First-principles data

Q: What does DFT-PBEsol give for KNaF2 in R-3m (+6.75% shear strain between [11-20] and [0001]) (remark: without LO-TO splitting)?
A: The ω_max(Γ) is 291 cm-1.

Task: estimate the PBE+D3(BJ) result for S₂Se₂TaW in C2/m.
Answer: heat of formation -0.72 eV atom⁻¹

Q: What does DFT-PBE give for Hf2Zr7Co2As4 in P4/mbm?
A: The magnetic moment is 0.00 μ_B/atom.

Task: estimate the DFT-PBEsol result for ScAlN2 in P3m1.
Answer: theoretical energy band gap 3.07 eV

Q: What does rigid-ion Morse (force field) give for ZrTiO4 in Pmma?
A: The average volume per atom is 13.0 Å^3/atom.

Task: estimate the MACE-MPA-0+D3(BJ) (machine-learned potential) result for a nanosheet of S₂W (uniaxial strain of +2% in the sheet plane, transverse to the shortest primitive vector).
Answer: total energy per atom referenced to zero strain 5.238 meV atom⁻¹ and σ_2D (uniaxial, tensile positive) 2.854 N/m

Q: What does WC give for LuO₄Ta in P4̄m2 (remark: doubtful: it includes the strain energy of another functional's geometry)?
A: The heat of formation is -3.13 eV atom⁻¹.

Task: estimate the PBE+U result for Al₃Gd₂Ni in P6₃/mmc.
Answer: heat of formation -0.50 eV atom⁻¹

Task: estimate the DFT-PBEsol result for ordered Hf₀.₅Ti₀.₅O₂ in C2/m.
Answer: theoretical energy band gap 3.23 eV
Experiment gives Hf0.5Ti0.5O2 (orthorhombic, Pbcn) an optical gap of 3.42 eV (film, as deposited, indirect allowed transition, XPS Hf:Ti 0.48:0.52, optical absorption).

Task: estimate the PET-MAD-S 1.6 (machine-learned potential) result for CuPt-ordered Ga2PAs in R3m.
Answer: arithmetic mean of the Voigt and Reuss shear moduli 44.58 GPa, Hill Young's modulus E_H 110.2 GPa, elastic stiffness coefficient c11 137.2 GPa, elastic stiffness coefficient c12 39.81 GPa, elastic stiffness coefficient c13 31.43 GPa and elastic stiffness coefficient c33 147.2 GPa

Q: What does PBE+D3(BJ) give for La₂S₂Se in P3̄m1?
A: The volumetric mass density is 3.777 g/cc, the average nearest-neighbor distance is 2.745 Å, the a-axis lattice constant is 4.592 Å, the lattice parameter c is 10.13 Å and the average distance from the La site to its 4 nearest neighbors is 2.766 Å.

Q: What does PET-OMAD-S (machine-learned potential) give for ordered Sn₀.₁₂₅Si₀.₈₇₅C in Pm (remark: without LO-TO splitting)?
A: The ω_max(Γ) is 900 cm-1.